ωB97M-V/SMD//B3LYP-D4 with no outer waters run on [Ru(C6H5O3)(H2O)4]2+ in water, octahedral, doublet, ligand bound by 1 carbonyl O and 1 phenolic O; ligand, in any protonation state: maltolate finished: HOMO level = -8.821 eV, LUMO eigenvalue (state may have diffuse character) = -1.199 eV, continuum-model energy of solvation = -817.9 kJ/mol, electric dipole moment with respect to the center of mass = 10.28 D
transition-state theory on rev-vdW-DF2//r2SCAN+rVV10 (no better than guessing on published processes) run on clean TiN(100) vs. amorphous Si3N4 (4.3 NH2/nm², 4.3 NH/nm²), initial uptake of tricarbonyl(trimethylenemethane)ruthenium after the inhibitor pyridine (100 Pa; a full layer wherever it stays), at 10 Pa precursor (remark: this method missed its lab check on sticking probabilities; first steps on ideal surfaces, not a film's selectivity; one patch of a glass that a learned potential made; the limits are for a further step that takes 1 s or no time; the slab has a lower form; this approach missed its lab check on selectivity; uptake on TiN(100) is rough) finished: lower-bound log₁₀ uptake-rate ratio, TiN(100)/Si3N4, at 150 °C = -21.0, lower-bound log₁₀ uptake-rate ratio, TiN(100)/Si3N4, at 250 °C = -19.5, lower-bound log₁₀ uptake-rate ratio, TiN(100)/Si3N4, at 350 °C = -18.5, upper limit of the common logarithm of the ratio of the uptake rate on the (100) surface of TiN to that on Si3N4 at 150 °C = -9.0, upper limit of the common logarithm of the ratio of the uptake rate on the (100) surface of TiN to that on Si3N4 at 250 °C = -6.3, upper limit of the common logarithm of the ratio of the uptake rate on the (100) surface of TiN to that on Si3N4 at 350 °C = -5.6
ωB97M-V//r2SCAN+rVV10 with a CCSD(T) cluster correction run on H-terminated Ge(110) except at the reaction site, reaction Si2H5* → SiH* + SiH4(g) (elimination from an adsorbed fragment; the group's SiH3 leaves with one of its own H atoms) at two bonded surface atoms (Ge-Si2H5 and Ge-H), 1.36 nm² slab cell (remark: not checked against measurements) finished: ΔE to the non-interacting products (reaction energy) = 2.23 eV, surface reaction energy excluding product desorption = 1.97 eV, ΔE_des of the gaseous product = 0.26 eV
transition-state theory on ωB97M-V//r2SCAN+rVV10 run on β-phase Si3N4(0001) covered by 6.0 OH and 6.0 NH per nm², reaction O-H* + Mo(cht)(CO)3 → O-Mo(CO)3(cht·H)* (Mo(cht)(CO)3 = tricarbonyl(cycloheptatriene)molybdenum), supercell area 1.50 nm², p_gas = 10 Pa (remark: r2SCAN+rVV10 missed its lab check on sticking probabilities; the product can fall back, so it assumes a further step that takes 1 s; the slab has a lower form; with estimated vibrations) finished: log10 of net reaction events per site per second at 150 °C, disregarding competing reactions = -9.8, log10 of net reaction events per site per second at 250 °C, disregarding competing reactions = -8.7, log10 of net reaction events per site per second at 350 °C, disregarding competing reactions = -9.5, log10 of net reaction events per site per second at 450 °C, disregarding competing reactions = -10.4
DFT-PBEsol run on HfO2 with the antipolar Pbca structure, epitaxially strained to the (111) plane of the polar phase at -2% biaxial strain, in its own lowest-energy orientation (remark: not checked against measurements) finished: energy relative to the polar o-phase (Pca2_1) film = -22.8 meV per formula unit
harmonic transition-state theory on r2SCAN+rVV10//rev-vdW-DF2 run on reaction Mo((CH3)3CN)2(N(CH3)2)2* → Mo((CH3)3CN)2(N(CH3)2)* + N(CH3)2* on Mo(110) precovered with 4.6 O per nm², simulation cell of 1.75 nm² in the surface plane (remark: the same calculation in rev-vdW-DF2 missed its lab check on clean surfaces' barriers; may be too fast, as any rise to the separated fragments isn't counted) finished: log10 kf(200 °C) in s⁻¹ = 7.0, log10 kf(300 °C) in s⁻¹ = 8.1, log10 kf(400 °C) in s⁻¹ = 8.9, log10 γ (reaction probability per gas-phase collision with the surface, no blocking by the layer, 300 °C) = 0.0
DFT-PBEsol run on diamond(111), with one H on each top C atom, band of the bend of CH bonded to three C (2 modes per cell) at the reacting site before the step C-H* + HfCl4 → C-HfCl3* + HCl, 0.9 nm² cell (remark: not checked against measurements; rough, from few k-points) finished: in-plane IR intensity per cell (x + y) = 0.6 km/mol
DFT-PBEsol run on wurtzite Al0.83Sc0.17N with Lu on 12.5% of the cation sites, stress-free, one quasi-random Al34Sc8Lu6N48 cell (remark: the same calculation in r2SCAN+rVV10 missed its lab check) finished: thickness-extensional coupling factor squared, k_t² = 19.5 %
r2SCAN+rVV10 run on 4H-SiC(000-1) with all other sites capped by H, reaction H2(g) + Cl* → H* + HCl(g) (exchange with a surface group; the two bonds swap partners) at a surface C atom, neighbouring C site occupied by H, cell area 0.98 nm² finished: d(H–C) at the TS (bond formed) = 2.23 Å, d(H–Cl) at the TS (bond formed) = 2.03 Å, d(H–H) at the TS (bond cleaved) = 0.79 Å, transition-state interatomic distance of the C–Cl bond broken in the reaction = 3.31 Å, lower bound on the imaginary frequency of the transition state = 738 cm^-1
rev-vdW-DF2 on r2SCAN+rVV10 geometries run on amorphous SiO_x (x = 1.75) in a supercell of composition Si40O70, reaction Si-Si + HF → Si-F + H-Si of one molecule with one Si-Si bond, at the bond giving the lowest saddle point located (remark: barely checked against measurements; the glass is a bond-switching model; probably about 0.2 eV too low, to judge by coupled cluster on molecules; a higher saddle may lie on the way) finished: E_act with respect to the molecule's most favorable state next to the bond = 1.50 eV
r2SCAN+rVV10 run on Si0.5Ge0.5(100)-(2×1) with one H per dimer atom, after Br substitution of 1.6 H per nm², lateral cell area of 1.23 nm² (remark: from a provisional projection; one random arrangement of the alloy) finished: average ICOHP of the Br-Si bonds for added Br coordinated to 1 Si = -6.15 eV, ⟨ICOBI⟩(Br–Si), added Br, CN_Si = 1 = 0.90
HSE06-D3(BJ)//r2SCAN+rVV10 run on OH-terminated wz-CoO(0001), 5.7 bridge-bonded OH per nm², a model for cobalt's native oxide, reaction Hf(NEtMe)4 → Hf(NEtMe)3* + NEtMe* (with further changes of bonds; Hf(NEtMe)4 = tetrakis(ethylmethylamido)hafnium), lateral cell area: 1.40 nm² (remark: not checked against measurements; other bonds change too) finished: annealed-surface reaction energy, separated reactants to adsorbed products = -2.48 eV